Computed values

## Cs₂Cu₂ZrSe₄ in C222
r2SCAN+rVV10 results
average Bader charge of Cs: 0.78 e
average Bader charge of Cu: 0.31 e
average Bader charge of Zr: 1.82 e
average Bader charge of Se: -1.00 e

## BiMg₂ZrO₆ in R3
r2SCAN results
average Bader charge of Bi: 2.17 e
average Bader charge of Mg: 1.76 e
average Bader charge of Zr: 2.65 e
average Bader charge of O: -1.39 e

## formic acid (CH₂O₂)
r2SCAN+rVV10 results
average Bader charge of C: 1.67 e
average Bader charge of H: 0.40 e
average Bader charge of O: -1.24 e

## Cr₂Rh₂N in R-3m
r2SCAN results
average Bader charge of Cr: 1.12 e
average Bader charge of Rh: -0.37 e
average Bader charge of N: -1.51 e

## Ca2La4Sb3N2 in I4/mmm
r2SCAN+rVV10 results
average Bader charge of Ca: 1.45 e
average Bader charge of La: 1.56 e
average Bader charge of Sb: -1.84 e
average Bader charge of N: -1.80 e

## titanium (Ti) in Ibam
r2SCAN results
average Bader charge of Ti: 0.00 e

## KEuP₄O₁₂ in P2₁/c
r2SCAN results
average Bader charge of K: 0.91 e
average Bader charge of Eu: 2.31 e
average Bader charge of P: 3.87 e
average Bader charge of O: -1.56 e

## Sr₃Au₄Si₄ in Immm
r2SCAN results
average Bader charge of Sr: 1.43 e
average Bader charge of Au: -1.08 e
average Bader charge of Si: 0.01 e

## ordered Sc₂CTe₀.₅Se₀.₅ in P-6m2
r2SCAN results
average Bader charge of Sc: 1.72 e
average Bader charge of C: -2.21 e
average Bader charge of Te: -1.11 e
average Bader charge of Se: -1.34 e

## Rb₅Nb₂S₄Br₉ in Immm
r2SCAN+rVV10 results
average Bader charge of Rb: 0.85 e
average Bader charge of Nb: 1.79 e
average Bader charge of S: -0.41 e
average Bader charge of Br: -0.69 e

## Ca2BeSi2O7 in P-421m
r2SCAN results
average Bader charge of Ca: 1.64 e
average Bader charge of Be: 1.77 e
average Bader charge of Si: 3.30 e
average Bader charge of O: -1.67 e

## YGa₃ in R-3m
r2SCAN results
average Bader charge of Y: 1.54 e
average Bader charge of Ga: -0.51 e

## Ba₂NBr in R-3m
r2SCAN+rVV10 results
average Bader charge of Ba: 1.34 e
average Bader charge of N: -1.86 e
average Bader charge of Br: -0.82 e

## La₆PdIn₃ in P2₁/m
r2SCAN results
average Bader charge of La: 0.98 e
average Bader charge of Pd: -1.86 e
average Bader charge of In: -1.33 e

## GdBi₃O₄Br₄ in P4mm
r2SCAN+rVV10 results
average Bader charge of Gd: 2.12 e
average Bader charge of Bi: 1.87 e
average Bader charge of O: -1.27 e
average Bader charge of Br: -0.66 e

## Ta₂Cu in I4/mcm
r2SCAN results
average Bader charge of Ta: 0.58 e
average Bader charge of Cu: -1.15 e

## La₈In₃Sn in Pmmn
r2SCAN results
average Bader charge of La: 0.90 e
average Bader charge of In: -1.77 e
average Bader charge of Sn: -1.91 e

## Ba3Hf2O5S2 in I4/mmm
r2SCAN results
average Bader charge of Ba: 1.51 e
average Bader charge of Hf: 2.62 e
average Bader charge of O: -1.41 e
average Bader charge of S: -1.37 e

## Sr₂CaPd₉ in R-3m
r2SCAN results
average Bader charge of Sr: 1.33 e
average Bader charge of Ca: 1.47 e
average Bader charge of Pd: -0.46 e

## La4Ni2Pd5 in P2/m
r2SCAN results
average Bader charge of La: 1.47 e
average Bader charge of Ni: -0.69 e
average Bader charge of Pd: -0.90 e

## Ca₃Pd₈Au in R3m
r2SCAN results
average Bader charge of Ca: 1.40 e
average Bader charge of Pd: -0.47 e
average Bader charge of Au: -0.44 e

## Co3O2F4 in P-1
r2SCAN+U results
average Bader charge of Co: 1.72 e
average Bader charge of O: -1.06 e
average Bader charge of F: -0.76 e

## KCaCdBr₅ in C2/c
r2SCAN+rVV10 results
average Bader charge of K: 0.87 e
average Bader charge of Ca: 1.57 e
average Bader charge of Cd: 1.04 e
average Bader charge of Br: -0.69 e

## ScHfSnC in P-3m1
r2SCAN results
average Bader charge of Sc: 1.63 e
average Bader charge of Hf: 1.66 e
average Bader charge of Sn: -1.02 e
average Bader charge of C: -2.27 e

## AgPd2O4 in C2/m
r2SCAN results
average Bader charge of Ag: 0.71 e
average Bader charge of Pd: 1.34 e
average Bader charge of O: -0.85 e

## Zr₄C₂As in Cmcm
r2SCAN results
average Bader charge of Zr: 1.55 e
average Bader charge of C: -2.20 e
average Bader charge of As: -1.78 e

## Ba₃In₄Bi₄ in Immm
r2SCAN+rVV10 results
average Bader charge of Ba: 1.27 e
average Bader charge of In: 0.01 e
average Bader charge of Bi: -0.96 e

## Ni₅(SeO₃)₄Br₂ in P-1
r2SCAN+U results
average Bader charge of Ni: 1.35 e
average Bader charge of Se: 2.08 e
average Bader charge of Br: -0.62 e
average Bader charge of O: -1.16 e

## TiZn13 in C2/m
r2SCAN results
average Bader charge of Ti: 1.16 e
average Bader charge of Zn: -0.09 e

## BaGa2GeS6 in C2/c
r2SCAN+rVV10 results
average Bader charge of Ba: 1.56 e
average Bader charge of Ga: 1.34 e
average Bader charge of Ge: 1.41 e
average Bader charge of S: -0.94 e

## Ba₂Pt₃CuSb₄ in P-4m2
r2SCAN results
average Bader charge of Ba: 1.31 e
average Bader charge of Pt: -1.04 e
average Bader charge of Cu: -0.01 e
average Bader charge of Sb: 0.13 e

## C₁₃H₁₅NO₆ in P-1
r2SCAN+rVV10 results
average Bader charge of C: 0.39 e
average Bader charge of H: 0.24 e
average Bader charge of O: -1.25 e
average Bader charge of N: -1.17 e